Computed values

Calculations on a molybdenum-for-titanium substitution (Mo_Ti) in tetragonal STO (charge 0, spin 1, about C4h symmetry, nucleus: Ti with 6 O at 1.88 to 1.99 Å, 3.9 Å from the atom with the most spin, mean of 2 alike) with HSE06 (remark: hardly checked against measurements for such a metal; much of the isotropic part may be the PAW potential's error; some of the distortion may be the host's own; the orbital term is left out, and may be large) yield a principal ⁴⁷Ti hyperfine value (smallest in size) of 1.54 MHz, a principal ⁴⁷Ti hyperfine value (middle in size) of 2.29 MHz, a principal ⁴⁷Ti hyperfine value (largest in size) of 2.29 MHz and a core-polarization part of the isotropic ⁴⁷Ti hyperfine coupling of 1.84 MHz.
Calculations on a defect pair of a titanium-for-aluminum substitution and a zirconium-for-aluminum substitution (Ti_Al–Zr_Al) in wurtzite aluminum nitride [P6_3mc] (charge 0, spin 1, about Cs symmetry, nucleus: Ti with 4 N at 1.99 to 2.10 Å, part of the defect and with the most spin) with HSE06 (remark: transition-metal guests' couplings missed their lab check; the ground state is unsure; much of the isotropic part may be the PAW potential's error; the orbital term is left out, and may be large) yield a principal ⁴⁷Ti hyperfine value (smallest in size) of 8.56 MHz, a principal ⁴⁷Ti hyperfine value (middle in size) of 20.9 MHz, a principal ⁴⁷Ti hyperfine value (largest in size) of 21.7 MHz and a core-polarization part of the isotropic ⁴⁷Ti hyperfine coupling of 29.6 MHz.
Calculations on a technetium-for-titanium substitution (Tc_Ti) in rutile (titania) (charge 0, spin 3/2, about D2h symmetry, nucleus: Ti with 6 O at 1.92 to 1.99 Å, 3.57 Å from the atom with the most spin, mean of 4 alike) with HSE06 (remark: hardly checked against measurements for such a metal) yield a principal ⁴⁷Ti hyperfine value (smallest in size) of -0.60 MHz, a principal ⁴⁷Ti hyperfine value (middle in size) of -0.73 MHz, a principal ⁴⁷Ti hyperfine value (largest in size) of -1.25 MHz and a core-polarization part of the isotropic ⁴⁷Ti hyperfine coupling of 0.29 MHz.